Calculated properties

According to OFR2, hexagonal AuC2GaTi4 in P-6m2, no. 187 (remark: doubtful: it includes the strain energy of another functional's geometry) has a formation energy from the elements of -0.80 eV per atom. According to HSE06, the Si_O defect in cubic BaO3Zr in Pm-3m, no. 221 (doped with 8.33% silicon) has a calculated energy gap between occupied and unoccupied states of 1.317 eV, a total spin magnetic moment of the cell of 2 μB and a largest local spin magnetic moment μ_spin of 0.820 μB. At the PBEsol level, a slab model of the (101) surface of PtTi4Zn (with a thickness of about 9 Å) shows a calculated energy gap of 0.00 eV. According to HSE06, D019 InTi3 (remark: doubtful: the average over energy may be far from the value at the Fermi level itself, and can even change the other way) has a DOS near E_F (about ±0.4 eV) of 0.672 states/eV per atom. According to PBEsol, Y6AuSe5 in C2/m has a bulk modulus B of 81 GPa. According to PBEsol+DMFT, tetragonal AsCuGaPd4 in P4/mmm, no. 123 has a largest paramagnetic-state d-shell local moment at long times of 0.020 μB and a largest unscreened (instantaneous) d-shell local moment of 0.736 μB. At the HSE12s level, the (11-20) surface of Ca2AgAuAs2 in P-6m2 (8.8 Å film) (remark: doubtful: this k-mesh is coarse for a metal) shows an EA of 3.32 eV. According to r2SCAN+D3(BJ), tetragonal BiGaPd2Ti2 in I-42d, no. 122 has a volume per atom of 18.9 Å³/atom. At the r²SCAN level, the Cr_Ta defect in rhombohedral Ba2LaO6Ta in R-3, no. 148 (substitution level 1/4) shows a total spin magnetic moment of the cell of 1 μB and a largest local spin magnetic moment μ_spin of 0.982 μB. At the PBEsol level, tetragonal CdHgTe4Zn2 in I-4, no. 82 shows a Voigt–Reuss–Hill shear modulus of 18.55 GPa, an E_VRH of 49.03 GPa, an elastic constant C11 of 61.78 GPa, an elastic constant C12 of 38.45 GPa, an elastic constant C13 of 37.98 GPa and an elastic constant C33 of 60.27 GPa. At the r2SCAN+D3(BJ) level, rhombohedral PSc2Te2 in R-3m, no. 166 shows an a-axis lattice constant of 3.789 Å, a c-axis lattice parameter of 30.31 Å, a density of 4.971 g/cm³, a mean nearest-neighbour distance of 2.752 Å and an average interlayer distance d of 10.10 Å. At the r²SCAN level, the Sc_Ti defect (3-fold site) in rhombohedral Al2C3Hf2Ti3 in R-3m, no. 166 (substitution level 1/12) shows a DOS near E_F (about ±0.4 eV) of 0.318 states/eV per atom. According to HSE06, In substituting for Zn in LiNbO3-type ZnGeO3 in R3c (1 in 8) has a calculated widest band gap in the vicinity of the Fermi level of 3.086 eV and a calculated energy gap between occupied and unoccupied states of 0.000 eV. At the r²SCAN level, the N_O defect (next to 1 Fe) in orthorhombic FeO8SbSr4 in Cmmm, no. 65 (substitution level 1/16) (remark: not the ground state) shows a total spin magnetic moment of the cell of 9 μB and a largest local spin magnetic moment μ_spin of 4.005 μB. At the PBEsol level, the In_Pd defect in tetragonal Pd2Ti in I4/mmm, no. 139 (substitution level 1/18) shows an energy of substitution of -0.18 eV. According to PBEsol, rhombohedral Ca6Eu in R-3, no. 148 has a DOS near E_F (about ±0.4 eV) of 1.734 states/eV per atom, a spin polarisation near the Fermi level of 24.71 % and a largest local spin magnetic moment μ_spin of 7.120 μB. According to BEEF-vdW, Ba2Pd3AgIn4 in C222 has a DOS near E_F (about ±0.4 eV) of 0.600 states/eV per atom. At the r²SCAN level, Na substituting for Sn in kesterite Cu2ZnSnSe4 in I-4 (1 in 4) shows an a-axis lattice constant of 5.693 Å, a c-axis lattice parameter of 11.44 Å, an average distance from the impurity site to the 4 nearest atoms of 2.725 Å and a relative change in mean atomic volume of 0.288 %. According to PET-OMat-S+D3(BJ) (machine-learned potential), the (100) surface of AlB2PAs2 in Imm2 (5.3 Å film) has a surface energy σ of 1.34 J/m2. According to PBEsol, a (010)-oriented surface of monoclinic AlGa2Li3O6 in Cm, no. 8 (13.8 Å thick film) has a surface energy σ of 0.79 J/m2. According to MACE-MPA-0+D3(BJ) (machine-learned potential), As substituting for Sb (site 2 of 3) in SbS in P-3m1 (1 in 24) has an energy of substitution of 0.52 eV. At the r²SCAN level, a (100)-oriented surface of tetragonal CaLa2Pt2 in P4/mbm, no. 127 (4.0 Å thick film) shows a mean nearest-neighbour distance of 2.789 Å, a geometric slab thickness excluding atomic radii of 3.362 Å and a shortest interatomic distance of 2.666 Å. According to PBEsol, Zr substituting for Sc (8-fold site) in Sc5Ge3 in P63/mcm (1 in 20) has a DOS near E_F (about ±0.4 eV) of 0.697 states/eV per atom. According to PBEsol+DMFT, the V_Ga (q = 0) defect in tetragonal AlGaMn in P42/mmc, no. 131 (24-atom simulation cell) has a largest paramagnetic-state d-shell local moment at long times of 2.072 μB and a largest unscreened (instantaneous) d-shell local moment of 2.676 μB.